[DD-r²SCAN] diamond cubic silicon (#227), gallium–carbon complex (Ga_Si–C_i), N↑ − N↓ equivalent to 0 μB at q = +1 and 1 μB at q = 0, higher-lying local minimum at q = 0 (remark: it has rearranged away from the named sites; such values missed their lab check): relaxation energy (charge +1, from the geometry of charge 0) = 0.46 eV
[HISS] monoclinic hafnium oxide (#14), boron interstitial defect, N↑ − N↓ equivalent to 0 μB at q = +3 and 1 μB at q = +2, higher-lying local minimum at q = +3 (remark: one charge is never the lowest (negative U); from an extrapolated curve; such values missed their lab check): relaxation energy (charge +2, from the geometry of charge +3) = 1.85 eV, Huang Rhys factor (charge +2, from the geometry of charge +3) = 38
[HSE] alpha-quartz silica, sulfur incorporated on the oxygen sublattice, total magnetization (μB): 0 for q = +2, 1 for q = +1 (remark: it has rearranged away from the named sites; the same atoms are lower as another defect; from an extrapolated curve; such values missed their lab check): relaxation energy (charge +2, from the geometry of charge +1) = 1.86 eV
[DD-r²SCAN] 4H-silicon carbide, gold incorporated on the silicon sublattice, h configuration on the Si sublattice, M(q = -1) = 2 μ_B, M(q = -2) = 1 μ_B (remark: such values missed their lab check): relaxation energy (charge -1, from the geometry of charge -2) = 0.27 eV, Huang Rhys factor (charge -1, from the geometry of charge -2) = 6.4, effective phonon energy (charge -1, along the -1/-2 configuration coordinate) = 33 meV, relaxation energy (charge -2, from the geometry of charge -1) = 0.27 eV, Huang Rhys factor (charge -2, from the geometry of charge -1) = 6.2, effective phonon energy (charge -2, along the -1/-2 configuration coordinate) = 34 meV
[DD-r²SCAN] monoclinic IGZO (#10), tungsten incorporated on the indium sublattice, ordered-cation cell, In site, coordination number 6 (O), d_avg = 2.19 Å, M = 1 μB (q = +2), M = 2 μB (q = +1) (remark: such values missed their lab check): relaxation energy (charge +2, from the geometry of charge +1) = 1.00 eV, Huang Rhys factor (charge +2, from the geometry of charge +1) = 21, effective phonon energy (charge +2, along the +2/+1 configuration coordinate) = 44 meV, relaxation energy (charge +1, from the geometry of charge +2) = 1.03 eV, Huang Rhys factor (charge +1, from the geometry of charge +2) = 22, effective phonon energy (charge +1, along the +2/+1 configuration coordinate) = 43 meV
[r²SCAN] wurtzite gallium nitride, tungsten interstitial defect, N↑ − N↓ equivalent to 2 μB at q = +2 and 1 μB at q = +1, higher-lying local minimum at q = +1 (remark: from an extrapolated curve; such values missed their lab check): relaxation energy (charge +1, from the geometry of charge +2) = 0.49 eV, Huang Rhys factor (charge +1, from the geometry of charge +2) = 16
[DD-r²SCAN] alpha-Al2O3 (R-3c), interstitial O, net spin 0 μB at charge 0 and 1 μB at charge -1 (remark: a lower electronic state was found; one charge is never the lowest (negative U); from an extrapolated curve; such values missed their lab check): relaxation energy (charge -1, from the geometry of charge 0) = 4.97 eV, Huang Rhys factor (charge -1, from the geometry of charge 0) = 73
[r²SCAN] β-silicon nitride, boron incorporated on the silicon sublattice, total magnetization (μB): 1 for q = 0, 0 for q = -1 (remark: from an extrapolated curve; such values missed their lab check): relaxation energy (charge 0, from the geometry of charge -1) = 0.58 eV, Huang Rhys factor (charge 0, from the geometry of charge -1) = 9.5
[DD-r²SCAN] monoclinic zirconia, molybdenum incorporated on the zirconium sublattice, total magnetization (μB): 2 for q = 0, 3 for q = -1 (remark: such values missed their lab check): relaxation energy (charge 0, from the geometry of charge -1) = 1.31 eV, Huang Rhys factor (charge 0, from the geometry of charge -1) = 30, effective phonon energy (charge 0, along the 0/-1 configuration coordinate) = 39 meV, relaxation energy (charge -1, from the geometry of charge 0) = 1.43 eV, Huang Rhys factor (charge -1, from the geometry of charge 0) = 40, effective phonon energy (charge -1, along the 0/-1 configuration coordinate) = 31 meV